Simulation summary

| Crystal | Case | Method | Remark | Result |
|---|---|---|---|---|
| the reaction Al(CH3CH(CH2)CH3)3Cl* → Al(CH3CH(CH2)CH3)3* + Cl* on Al/Ni-terminated NiAl(110) | - | r2SCAN+rVV10//rev-vdW-DF2 | this method puts whole depositions too far uphill | reaction energy at infinite separation of the adsorbed species -0.21 eV |
| a-SiO2 (4.1 OH/nm²) | reaction [C2H3O2]* + Ru(chd)(CO)3 → [C2H3O2]Ru(chd)(CO)2* + CO (Ru(chd)(CO)3 = tricarbonyl(1,3-cyclohexadiene)ruthenium) at a full inhibitor layer of acetic acid (bound by AcOH + OH* → C2H3O2* + H2O; 3.4 per nm²), less one molecule per cell,, in-plane cell area 1.45 nm² | HSE06-D3(BJ)//r2SCAN+rVV10 | not checked against measurements; one patch of a glass that a learned potential made; the slab has a lower form | reaction energy before product desorption, relative to the separated reactants 0.64 eV; reaction energy from the separated reactants to the separated products 0.91 eV |
| Ru(PF3)2* dissociation to Ru(PF3)* + PF3* on RuAl(100)-Al | - | optB88-vdW//rev-vdW-DF2 | this method puts whole depositions too far uphill; an adsorbate has partly split | reaction energy at infinite separation of the adsorbed species 0.32 eV |
| a-Si3N4 with an areal density of 4.3 per nm² for NH2 and 4.3 per nm² for NH | reaction N-H* + MoCp2H2 → N-MoH(C5H5)2* + H2 (MoCp2H2 = bis(cyclopentadienyl)dihydridomolybdenum), in-plane cell area 1.16 nm² | optB88-vdW//r2SCAN+rVV10 | not checked against measurements; its edge-sharing tetrahedra may be unusually reactive; one patch of a glass that a learned potential made; the slab has a lower form | reaction energy before product desorption, relative to the separated reactants -0.24 eV; reaction energy from the separated reactants to the separated products -0.09 eV; ΔE_rxn (separated reactants → separated products, surface annealed) -0.32 eV; product desorption energy 0.15 eV |
| amorphous Si44N62H26 (a model of SiN:H at 20 at.% H concentration) | reaction Si-H + CH3OH → Si-OCH3 + H2 of one molecule with one Si-H bond, attack at Si bearing 1 H and 3 N, leaving H attached to 1 Si, at one 1.48 Å bond selected for a low-energy TS | PBE0-D3(BJ) on r2SCAN+rVV10 geometries | the same calculation in r2SCAN+rVV10 missed its lab check on reaction energies; the glass is a bond-switching model | reaction energy (relative to the gas-phase molecule and pristine glass, by-product in the gas phase, negative if exothermic) -1.32 eV |
| reaction RuOF4* + B* → RuOF3* + BF* on the Ru(0001) surface | - | rev-vdW-DF2 | this method puts whole depositions too far uphill | reaction energy at infinite separation of the adsorbed species -1.75 eV |
| *CH3 → *CH2 + *H on the Co/Si-terminated CoSi(100) facet | - | RPBE//rev-vdW-DF2 | not checked against measurements | reaction energy at infinite separation of the adsorbed species 0.51 eV |
| Co(CH3)Cl* + H* → CoCl* + CH4* on CoAl(110) (Al/Co termination) | - | optB88-vdW//rev-vdW-DF2 | this method puts whole depositions too far uphill; the program warned about an electronic state | reaction energy at infinite separation of the adsorbed species -0.20 eV |
| MoF2(ads) → MoF(ads) + F(ads) on hexagonal MoSi2(10-11) (Si termination) | - | rev-vdW-DF2 | this method puts whole depositions too far uphill | reaction energy at infinite separation of the adsorbed species -0.53 eV |
| reaction Mo(N(CH3)2)2(NH)* → Mo(N(CH3)2)(NH)* + N(CH3)2* on Mo/N-terminated β-Mo2N(001) | - | optB88-vdW//rev-vdW-DF2 | this method puts whole depositions too far uphill | reaction energy at infinite separation of the adsorbed species 0.04 eV |
| the reaction CNH2* → NH2* + C* on Si-terminated PtSi(011) (axes b < a < c) | - | rev-vdW-DF2 | not checked against measurements; the surface itself rearranges | reaction energy at infinite separation of the adsorbed species 0.23 eV |
| dissociation step *Al(CH3)I2 → *AlI2 + *CH3 on the (111) facet of Mo | - | optB88-vdW//rev-vdW-DF2 | this method puts whole depositions too far uphill | reaction energy at infinite separation of the adsorbed species 0.05 eV |